{"compound": "ZrCoZnIn", "space_group": "F-43m", "method": "SevenNet-l3i5 (machine-learned potential)", "Hill shear modulus [GPa]": 18.89, "Hill-averaged Young's modulus [GPa]": 53.97, "stiffness matrix element C11 [GPa]": 138.0, "stiffness matrix element C12 [GPa]": 120.5, "stiffness matrix element C44 [GPa]": 31.35, "Voigt-Reuss-Hill Poisson ratio ν_VRH": 0.429}
{"compound": "Mo-Ru-Al compound Mo6RuAl", "space_group": "Pm-3, cubic", "method": "PBEsol", "Hill shear modulus [GPa]": 90.56, "Hill-averaged Young's modulus [GPa]": 243.7, "stiffness matrix element C11 [GPa]": 460.2, "stiffness matrix element C12 [GPa]": 163.7, "stiffness matrix element C44 [GPa]": 64.36, "Voigt-Reuss-Hill Poisson ratio ν_VRH": 0.345}
{"compound": "Zn3S2Te", "space_group": "P3m1, trigonal", "method": "PBEsol", "Hill shear modulus [GPa]": 29.51, "Hill-averaged Young's modulus [GPa]": 77.05, "stiffness matrix element C11 [GPa]": 112.1, "stiffness matrix element C12 [GPa]": 44.00, "stiffness matrix element C13 [GPa]": 39.37}
{"compound": "InGa3AlSb5", "space_group": "R3m", "method": "PET-OMat-S (machine-learned potential)", "Hill shear modulus [GPa]": 24.88, "Hill-averaged Young's modulus [GPa]": 62.19, "stiffness matrix element C11 [GPa]": 77.42, "stiffness matrix element C12 [GPa]": 24.86, "stiffness matrix element C13 [GPa]": 20.17, "stiffness matrix element C33 [GPa]": 87.73}
{"compound": "strontium silver arsenide (SrAgAs)", "space_group": "P6_3/mmc, hexagonal", "method": "PET-OMAD-S (machine-learned potential)", "Hill shear modulus [GPa]": 32.65, "Hill-averaged Young's modulus [GPa]": 81.26, "stiffness matrix element C11 [GPa]": 125.5, "stiffness matrix element C12 [GPa]": 44.52, "stiffness matrix element C13 [GPa]": 28.53, "stiffness matrix element C33 [GPa]": 60.36}
{"compound": "As3PSe6", "space_group": "Pm, monoclinic", "method": "rVV10", "Hill shear modulus [GPa]": 18.59, "Hill-averaged Young's modulus [GPa]": 46.59, "Voigt-Reuss-Hill Poisson ratio ν_VRH": 0.253}
{"compound": "H2InI2Br3", "space_group": "P1, triclinic", "method": "rVV10", "Hill shear modulus [GPa]": 4.71, "Hill-averaged Young's modulus [GPa]": 12.08, "highest Γ-point phonon frequency of the simulation cell [1/cm]": 1977, "mixing energy relative to H2InI5 and H2InBr5 in the P1 structure [meV per atom]": 10.98, "Voigt-Reuss-Hill Poisson ratio ν_VRH": 0.282}
{"compound": "rhodium scandium sulfide (RhSc3S6)", "space_group": "R-3, rhombohedral", "method": "PET-OMat-S (machine-learned potential)", "Hill shear modulus [GPa]": 45.64, "Hill-averaged Young's modulus [GPa]": 112.1, "stiffness matrix element C11 [GPa]": 120.0, "stiffness matrix element C12 [GPa]": 32.69, "stiffness matrix element C13 [GPa]": 48.24, "stiffness matrix element C33 [GPa]": 120.5}
{"compound": "Ta-Mo compound TaMo2", "space_group": "Cmcm, orthorhombic", "method": "EAM (force field)", "Hill shear modulus [GPa]": 100.5, "Hill-averaged Young's modulus [GPa]": 264.1, "Voigt-Reuss-Hill Poisson ratio ν_VRH": 0.314, "polycrystalline P-wave velocity [km s⁻¹]": 5.414, "polycrystalline transverse sound velocity [km s⁻¹]": 2.819, "Debye temperature (elastic) [K]": 370.2}
{"compound": "xenotime-type lutetium arsenate", "method": "r²SCAN", "Hill shear modulus [GPa]": 69.78, "Hill-averaged Young's modulus [GPa]": 181.9, "stiffness matrix element C11 [GPa]": 276.2, "stiffness matrix element C12 [GPa]": 48.62, "stiffness matrix element C13 [GPa]": 104.0, "stiffness matrix element C33 [GPa]": 352.7}
{"compound": "Zr4InO2S", "space_group": "P-6m2", "method": "SevenNet-0 (machine-learned potential)", "Hill shear modulus [GPa]": 45.00, "Hill-averaged Young's modulus [GPa]": 121.5, "stiffness matrix element C11 [GPa]": 231.1, "stiffness matrix element C12 [GPa]": 162.5, "stiffness matrix element C13 [GPa]": 67.46, "stiffness matrix element C33 [GPa]": 192.4}
{"compound": "Zn3Hg3Se3STe2", "space_group": "Cm, monoclinic", "method": "PET-OMat-S (machine-learned potential)", "Hill shear modulus [GPa]": 17.90, "Hill-averaged Young's modulus [GPa]": 47.33, "highest Γ-point phonon frequency of the simulation cell [1/cm]": 266.5, "mixing energy relative to Hg3Zn3Se4Te2 and Hg3Zn3S4Te2 in the Cm structure [meV per atom]": -3.352, "Voigt-Reuss-Hill Poisson ratio ν_VRH": 0.322, "polycrystalline P-wave velocity [km s⁻¹]": 3.257}
{"compound": "Zr-Ti-Ag-Au compound Zr6Ti4AgAu", "space_group": "I4/mmm, tetragonal", "method": "PET-MAD-S 1.6 (machine-learned potential)", "Hill shear modulus [GPa]": 30.60, "Hill-averaged Young's modulus [GPa]": 82.59, "stiffness matrix element C11 [GPa]": 115.2, "stiffness matrix element C12 [GPa]": 76.10, "stiffness matrix element C13 [GPa]": 83.14, "stiffness matrix element C33 [GPa]": 109.1}
{"compound": "BaBSe3", "space_group": "P1", "method": "PBEsol", "Hill shear modulus [GPa]": 11.80, "Hill-averaged Young's modulus [GPa]": 30.59, "Voigt-Reuss-Hill Poisson ratio ν_VRH": 0.296, "polycrystalline P-wave velocity [km s⁻¹]": 2.979, "polycrystalline transverse sound velocity [km s⁻¹]": 1.604}
{"compound": "ZrCaP2O8", "space_group": "C2/m, monoclinic", "method": "MACE-MPA-0+D3(BJ) (machine-learned potential)", "Hill shear modulus [GPa]": 44.24, "Hill-averaged Young's modulus [GPa]": 107.3, "Voigt-Reuss-Hill Poisson ratio ν_VRH": 0.213, "polycrystalline P-wave velocity [km s⁻¹]": 6.027, "polycrystalline transverse sound velocity [km s⁻¹]": 3.639, "Debye temperature (elastic) [K]": 505.4}
{"compound": "Ti-Ta-W compound TiTa2W3", "space_group": "P2/m, monoclinic", "method": "EAM (force field)", "Hill shear modulus [GPa]": 98.15, "Hill-averaged Young's modulus [GPa]": 256.4, "Voigt-Reuss-Hill Poisson ratio ν_VRH": 0.306, "polycrystalline P-wave velocity [km s⁻¹]": 4.702, "polycrystalline transverse sound velocity [km s⁻¹]": 2.486, "Debye temperature (elastic) [K]": 323.4}
{"compound": "W-Mo-Ni-Al compound WMoNiAl", "space_group": "F-43m, cubic", "method": "EAM (force field)", "Hill shear modulus [GPa]": 48.27, "Hill-averaged Young's modulus [GPa]": 130.3, "stiffness matrix element C11 [GPa]": 184.6, "stiffness matrix element C12 [GPa]": 124.1, "stiffness matrix element C44 [GPa]": 66.01, "Voigt-Reuss-Hill Poisson ratio ν_VRH": 0.349}
{"compound": "ScHOSe", "space_group": "P2_1/m, monoclinic", "method": "MACE-MPA-0+D3(BJ) (machine-learned potential)", "Hill shear modulus [GPa]": 34.01, "Hill-averaged Young's modulus [GPa]": 88.76, "Voigt-Reuss-Hill Poisson ratio ν_VRH": 0.305, "polycrystalline P-wave velocity [km s⁻¹]": 5.379, "polycrystalline transverse sound velocity [km s⁻¹]": 2.850, "Debye temperature (elastic) [K]": 393.7}
{"compound": "CuGa3P2Se2", "space_group": "P-4m2", "method": "PET-OMAD-S (machine-learned potential)", "Hill shear modulus [GPa]": 35.99, "Hill-averaged Young's modulus [GPa]": 92.80, "stiffness matrix element C11 [GPa]": 128.7, "stiffness matrix element C12 [GPa]": 34.08, "stiffness matrix element C13 [GPa]": 57.63, "stiffness matrix element C33 [GPa]": 103.9}
{"compound": "cobalt hafnium niobium silicide (Co4HfNbSi4)", "space_group": "Cmmm, orthorhombic", "method": "PET-OMat-S (machine-learned potential)", "Hill shear modulus [GPa]": 97.61, "Hill-averaged Young's modulus [GPa]": 250.4, "highest Γ-point phonon frequency of the simulation cell [1/cm]": 516.3, "mixing energy relative to Co2HfSi2 and Co2NbSi2 in the I4/mmm structure [meV per atom]": -1.397, "Voigt-Reuss-Hill Poisson ratio ν_VRH": 0.283, "polycrystalline P-wave velocity [km s⁻¹]": 6.412}
{"compound": "zirconium tantalum aluminum carbide (ZrTaAlC)", "space_group": "P6_3mc, hexagonal", "method": "PET-MAD-S 1.6 (machine-learned potential)", "Hill shear modulus [GPa]": 103.9, "Hill-averaged Young's modulus [GPa]": 248.2, "stiffness matrix element C11 [GPa]": 261.1, "stiffness matrix element C12 [GPa]": 52.47, "stiffness matrix element C13 [GPa]": 89.65, "stiffness matrix element C33 [GPa]": 232.3}
{"compound": "rubidium sodium tantalum oxide (Rb2NaTa3O9)", "space_group": "P-3m1, trigonal", "method": "MACE-MPA-0+D3(BJ) (machine-learned potential)", "Hill shear modulus [GPa]": 116.8, "Hill-averaged Young's modulus [GPa]": 289.7, "stiffness matrix element C11 [GPa]": 337.2, "stiffness matrix element C12 [GPa]": 101.8, "stiffness matrix element C13 [GPa]": 120.5, "stiffness matrix element C33 [GPa]": 314.0}
{"compound": "Tl2MgSiTe4", "space_group": "I-42m, tetragonal", "method": "PET-OMat-S (machine-learned potential)", "Hill shear modulus [GPa]": 9.05, "Hill-averaged Young's modulus [GPa]": 23.58, "stiffness matrix element C11 [GPa]": 28.87, "stiffness matrix element C12 [GPa]": 13.62, "stiffness matrix element C13 [GPa]": 12.56, "stiffness matrix element C33 [GPa]": 47.80}
{"compound": "Al-Ti-Zn-Ga compound AlTiZnGa", "space_group": "Pmmm, orthorhombic", "method": "PET-MAD-S 1.6 (machine-learned potential)", "Hill shear modulus [GPa]": 54.98, "Hill-averaged Young's modulus [GPa]": 138.3, "Voigt-Reuss-Hill Poisson ratio ν_VRH": 0.258, "polycrystalline P-wave velocity [km s⁻¹]": 5.372, "polycrystalline transverse sound velocity [km s⁻¹]": 3.070, "Debye temperature (elastic) [K]": 412.3}
{"compound": "Ti2IrB2", "space_group": "P4/mbm", "method": "SevenNet-0 (machine-learned potential)", "remark": "doubtful: it relaxed to a cell whose proportions differ from the given one's by over 8%", "Hill shear modulus [GPa]": 88.55, "Hill-averaged Young's modulus [GPa]": 238.5, "stiffness matrix element C11 [GPa]": 381.6, "stiffness matrix element C12 [GPa]": 233.3, "stiffness matrix element C13 [GPa]": 222.8, "stiffness matrix element C33 [GPa]": 269.7}
{"compound": "Al2TeS4", "space_group": "C2/m, monoclinic", "method": "PET-MAD-S 1.6+D3(BJ) (machine-learned potential)", "Hill shear modulus [GPa]": 15.59, "Hill-averaged Young's modulus [GPa]": 38.25, "Voigt-Reuss-Hill Poisson ratio ν_VRH": 0.227}
{"compound": "Mn-Pb compound Mn5Pb", "space_group": "Cmmm, orthorhombic", "method": "PET-OMat-S (machine-learned potential)", "Hill shear modulus [GPa]": 58.54, "Hill-averaged Young's modulus [GPa]": 148.3, "Voigt-Reuss-Hill Poisson ratio ν_VRH": 0.267, "polycrystalline P-wave velocity [km s⁻¹]": 4.253, "polycrystalline transverse sound velocity [km s⁻¹]": 2.400, "Debye temperature (elastic) [K]": 337.0}
{"compound": "ZnInGaS4", "space_group": "I-4", "method": "PET-OMAD-S (machine-learned potential)", "Hill shear modulus [GPa]": 23.92, "Hill-averaged Young's modulus [GPa]": 60.19, "stiffness matrix element C11 [GPa]": 61.54, "stiffness matrix element C12 [GPa]": 36.36, "stiffness matrix element C13 [GPa]": 30.29, "stiffness matrix element C33 [GPa]": 57.51}
{"compound": "CdSnBiSb", "space_group": "I212121", "method": "r²SCAN", "Hill shear modulus [GPa]": 16.80, "Hill-averaged Young's modulus [GPa]": 44.11, "Voigt-Reuss-Hill Poisson ratio ν_VRH": 0.313, "polycrystalline P-wave velocity [km s⁻¹]": 3.109, "polycrystalline transverse sound velocity [km s⁻¹]": 1.622, "Debye temperature (elastic) [K]": 162.8}
{"compound": "Zn5Hg2S5Te2", "space_group": "R3m, rhombohedral", "method": "PET-OMat-S (machine-learned potential)", "Hill shear modulus [GPa]": 22.26, "Hill-averaged Young's modulus [GPa]": 58.49, "stiffness matrix element C11 [GPa]": 80.54, "stiffness matrix element C12 [GPa]": 39.23, "stiffness matrix element C13 [GPa]": 32.74, "stiffness matrix element C33 [GPa]": 102.3}
{"compound": "rubidium silver iridium chloride (Rb2AgIrCl6)", "space_group": "I4/m, tetragonal", "method": "PET-MAD-S 1.6 (machine-learned potential)", "Hill shear modulus [GPa]": 6.76, "Hill-averaged Young's modulus [GPa]": 19.01, "stiffness matrix element C11 [GPa]": 48.54, "stiffness matrix element C12 [GPa]": 22.38, "stiffness matrix element C13 [GPa]": 30.68, "stiffness matrix element C33 [GPa]": 41.93}
{"compound": "manganese tin nitride (MnSnN2)", "space_group": "I-42d, tetragonal", "method": "PET-OMat-S (machine-learned potential)", "remark": "not the ground state", "Hill shear modulus [GPa]": 43.75, "Hill-averaged Young's modulus [GPa]": 117.5, "stiffness matrix element C11 [GPa]": 150.9, "stiffness matrix element C12 [GPa]": 106.5, "stiffness matrix element C13 [GPa]": 110.6, "stiffness matrix element C33 [GPa]": 168.8}